Computed values

compound & space group & system & theory & remark & result \\
\hline
CsRb₂ReO₄ & I4̄ & - & r2SCAN meta-GGA & - & frequency of the lowest Γ-point optical mode (negative values denote imaginary frequencies) 53.81 cm-1; mean clamped-ion dielectric constant 3.053; long-wavelength index of refraction (isotropic average) 1.747; refractive index difference ne − no -0.049 \\
Sc₂O & P4/nmm & - & DFT (PBEsol) & - & frequency of the lowest Γ-point optical mode (negative values denote imaginary frequencies) 160.7 cm-1 \\
ZrTiTa₄Mo₆ & C2/m & 2.5 GPa & EAM (force field) & - & frequency of the lowest Γ-point optical mode (negative values denote imaginary frequencies) 82.82 cm-1 \\
La₂Ir₂Cu & Immm & - & PET-OMat-S (machine-learned potential) & - & frequency of the lowest Γ-point optical mode (negative values denote imaginary frequencies) 66.99 cm-1 \\
BaBi₂O₄ & C2/m & (100)-plane biaxial strain: +1.2% & rVV10 & - & frequency of the lowest Γ-point optical mode (negative values denote imaginary frequencies) 40.03 cm-1 \\
Cu2ZnSiS4 & Pmn21 & at 2.5 GPa & DFT (PBEsol) & - & frequency of the lowest Γ-point optical mode (negative values denote imaginary frequencies) 60.71 cm-1; mean clamped-ion dielectric constant 7.707; long-wavelength index of refraction (isotropic average) 2.776 \\
GaBiO4 & Cmmm & - & r2SCAN meta-GGA & doubtful & frequency of the lowest Γ-point optical mode (negative values denote imaginary frequencies) 96.79 cm-1 \\
Nb₄AsP₃ & C2 & (001)-plane biaxial strain: +0.75% & r2SCAN meta-GGA & - & frequency of the lowest Γ-point optical mode (negative values denote imaginary frequencies) 148.5 cm-1 \\
TaPd₂Ni & P4/mmm & (001)-plane biaxial strain: -3.6% & vdW-DF2 & - & frequency of the lowest Γ-point optical mode (negative values denote imaginary frequencies) 66.71 cm-1 \\
Cd₄SeSPo₂ & I4̄ & - & optB88-vdW & - & frequency of the lowest Γ-point optical mode (negative values denote imaginary frequencies) 26.82 cm-1 \\
Ca₂Hg₂SiGe & P6̄m2 & - & DFT-LDA & - & frequency of the lowest Γ-point optical mode (negative values denote imaginary frequencies) -90.69 cm-1 \\
AgNCO & P2₁/m & (001)-plane biaxial strain: +2% & DFT-LDA & - & frequency of the lowest Γ-point optical mode (negative values denote imaginary frequencies) 34.89 cm-1 \\
HfSn₂Se₆ & C2/m & - & rVV10 & - & frequency of the lowest Γ-point optical mode (negative values denote imaginary frequencies) 23.57 cm-1 \\
Sc3AlSi2 & Immm & - & optPBE-vdW & - & frequency of the lowest Γ-point optical mode (negative values denote imaginary frequencies) 144.0 cm-1 \\
Ga₂AlP₂Sb & P3m1 & 6 GPa & DFT (PBEsol) & - & frequency of the lowest Γ-point optical mode (negative values denote imaginary frequencies) 42.03 cm-1; directionally averaged lattice thermal conductivity κL at room temperature 15.29 W/(m K); basal-plane (⊥ c) lattice thermal conductivity at room temperature 18.19 W/(m K); κph ∥ c at room temperature 9.485 W/(m K); orientation-averaged phonon thermal conductivity at room temperature for isotopically pure material 15.49 W/(m K) \\
Nb5Zn & P-62m & - & PET-MAD-S 1.6 (machine-learned potential) & - & frequency of the lowest Γ-point optical mode (negative values denote imaginary frequencies) 22.05 cm-1 \\
Sc₂HfSe₄ & Cmmm & - & PET-OMat-S (machine-learned potential) & - & frequency of the lowest Γ-point optical mode (negative values denote imaginary frequencies) 74.46 cm-1 \\
Ru₄Al₃Ge & Pmmm & - & DFT (PBEsol) & - & frequency of the lowest Γ-point optical mode (negative values denote imaginary frequencies) 105.6 cm-1; electron-phonon coupling strength λ 0.308; conduction-electron mean free path at room temperature 9.767 nm \\
Nb2MoPt & Fm-3m & - & PET-OMAD-S (machine-learned potential) & - & frequency of the lowest Γ-point optical mode (negative values denote imaginary frequencies) 120.9 cm-1 \\
cuprite (Cu₂O) & - & (111)-plane biaxial strain: +3% & DFT (PBEsol) & - & frequency of the lowest Γ-point optical mode (negative values denote imaginary frequencies) 54.64 cm-1 \\
Ba₂NF & R3̄m & (0001)-plane biaxial strain: +2.4% & r2SCAN meta-GGA & - & frequency of the lowest Γ-point optical mode (negative values denote imaginary frequencies) 36.39 cm-1 \\
TaTi₂SiC₄ & P3m1 & - & r2SCAN meta-GGA & - & frequency of the lowest Γ-point optical mode (negative values denote imaginary frequencies) 97.18 cm-1 \\
ScAl₂N₃ & P6̄m2 & +1.5% axial strain in the [11̄00] direction & r2SCAN meta-GGA & - & frequency of the lowest Γ-point optical mode (negative values denote imaginary frequencies) 155.2 cm-1 \\
Zn₄SSe₂Te & I4̄2m & - & PET-MAD-S 1.6+D3(BJ) (machine-learned potential) & - & frequency of the lowest Γ-point optical mode (negative values denote imaginary frequencies) 70.84 cm-1; directionally averaged lattice thermal conductivity κL at room temperature 14.61 W/(m K); basal-plane (⊥ c) lattice thermal conductivity at room temperature 14.77 W/(m K); κph ∥ c at room temperature 14.30 W/(m K); orientation-averaged phonon thermal conductivity at room temperature for isotopically pure material 15.31 W/(m K) \\
CsMgSb & P4/nmm & - & PET-OMat-S+D3(BJ) (machine-learned potential) & - & frequency of the lowest Γ-point optical mode (negative values denote imaginary frequencies) 53.75 cm-1; directionally averaged lattice thermal conductivity κL at room temperature 2.214 W/(m K); basal-plane (⊥ c) lattice thermal conductivity at room temperature 2.851 W/(m K); κph ∥ c at room temperature 0.942 W/(m K); orientation-averaged phonon thermal conductivity at room temperature for isotopically pure material 2.248 W/(m K) \\
KLiMgSe₂ & I4̄m2 & - & PET-OMAD-S (machine-learned potential) & - & frequency of the lowest Γ-point optical mode (negative values denote imaginary frequencies) 61.75 cm-1; directionally averaged lattice thermal conductivity κL at room temperature 1.449 W/(m K); basal-plane (⊥ c) lattice thermal conductivity at room temperature 1.863 W/(m K); κph ∥ c at room temperature 0.623 W/(m K); orientation-averaged phonon thermal conductivity at room temperature for isotopically pure material 1.484 W/(m K) \\
Cs₄AuCuAs₂ & C2/m & +0.75% axial strain in the [100] direction & r2SCAN meta-GGA & - & frequency of the lowest Γ-point optical mode (negative values denote imaginary frequencies) 34.26 cm-1 \\
NbOCl₂Br & C2/m & - & r2SCAN+D3(BJ) & - & frequency of the lowest Γ-point optical mode (negative values denote imaginary frequencies) -131.5 cm-1 \\
Nb₃Ru & Fm3̄m & 15 GPa & DFT (PBEsol) & - & frequency of the lowest Γ-point optical mode (negative values denote imaginary frequencies) 220.6 cm-1 \\
Ca2Al2Se5 & P-3m1 & - & r2SCAN+D3(BJ) & - & frequency of the lowest Γ-point optical mode (negative values denote imaginary frequencies) 38.75 cm-1; directionally averaged lattice thermal conductivity κL at room temperature 8.475 W/(m K); basal-plane (⊥ c) lattice thermal conductivity at room temperature 12.14 W/(m K); κph ∥ c at room temperature 1.148 W/(m K); orientation-averaged phonon thermal conductivity at room temperature for isotopically pure material 8.928 W/(m K) \\
In₂GaAlSb₄ & I4̄2m & - & r2SCAN meta-GGA & - & frequency of the lowest Γ-point optical mode (negative values denote imaginary frequencies) 51.05 cm-1; directionally averaged lattice thermal conductivity κL at room temperature 14.59 W/(m K); basal-plane (⊥ c) lattice thermal conductivity at room temperature 15.27 W/(m K); κph ∥ c at room temperature 13.23 W/(m K); orientation-averaged phonon thermal conductivity at room temperature for isotopically pure material 14.71 W/(m K) \\
La₆N₂Se₃S & C2 & - & r2SCAN meta-GGA & - & frequency of the lowest Γ-point optical mode (negative values denote imaginary frequencies) 33.99 cm-1 \\